Mg5RhAg (space group P4/mmm) by GGA-PBEsol => electronic density of states near the Fermi level (within about 0.4 eV) 0.409 states/eV per atom
Ti6VSb2 (space group P-62m) by SCAN+rVV10 => electronic density of states near the Fermi level (within about 0.4 eV) 0.970 states/eV per atom
Ta3Mo5 (space group Im-3m), point defect Ta(Mo)[0] (next to 8 Mo), 32-atom cell by GGA-PBEsol => electronic density of states near the Fermi level (within about 0.4 eV) 0.577 states/eV per atom
CoPdMnNi (space group C2/m) by HSE => electronic density of states near the Fermi level (within about 0.4 eV) 0.308 states/eV per atom, spin polarization near the Fermi level -29.71 %, largest on-site spin moment 3.805 Bohr magnetons
PuH3 (space group P-3m1), point defect Zr(Pu), 1 in 12 by EV93 => electronic density of states near the Fermi level (within about 0.4 eV) 0.710 states/eV per atom, spin polarization near the Fermi level 6.55 %, total magnetic moment per cell 4.569 Bohr magnetons, largest on-site spin moment 5.016 Bohr magnetons
TaTiPtAl3 (space group P6_3mc) by WC => electronic density of states near the Fermi level (within about 0.4 eV) 0.696 states/eV per atom
LaTi2Ir2 (space group I4/mmm) by r2SCAN+SOC => electronic density of states near the Fermi level (within about 0.4 eV) 0.838 states/eV per atom
Au12AgZn3 (space group P4/mmm), point defect Ag(i)[0], 32-atom cell by BEEF-vdW => electronic density of states near the Fermi level (within about 0.4 eV) 0.265 states/eV per atom
BaCa2Zn2Ga2 (space group R-3m) by HSE12 => electronic density of states near the Fermi level (within about 0.4 eV) 0.297 states/eV per atom
NbW3Mo2 (space group P4/mmm) by HSE => electronic density of states near the Fermi level (within about 0.4 eV) 0.380 states/eV per atom
RuZnSn4 (space group I4/mcm), point defect Cu(Ru), 1 in 4 by HSE (remark: doubtful) => electronic density of states near the Fermi level (within about 0.4 eV) 0.344 states/eV per atom
ScIn2Te4 (space group Imma) by BEEF-vdW => electronic density of states near the Fermi level (within about 0.4 eV) 0.420 states/eV per atom
FeIrRhPd (space group P4mm) by mBEEF => electronic density of states near the Fermi level (within about 0.4 eV) 0.937 states/eV per atom, largest on-site spin moment 3.194 Bohr magnetons
CsF2 (space group I4/mmm) by GGA-PBEsol => electronic density of states near the Fermi level (within about 0.4 eV) 0.486 states/eV per atom
MnAl (space group Pm-3m), point defect Pt(Mn), 12.5% Pt by r2SCAN+rVV10 => electronic density of states near the Fermi level (within about 0.4 eV) 0.449 states/eV per atom, spin polarization near the Fermi level -33.02 %, total magnetic moment per cell 22.84 Bohr magnetons, largest on-site spin moment 3.534 Bohr magnetons
WFe2Ni (space group I-4m2) by r²SCAN => electronic density of states near the Fermi level (within about 0.4 eV) 0.674 states/eV per atom, spin polarization near the Fermi level -36.57 %, largest on-site spin moment 2.347 Bohr magnetons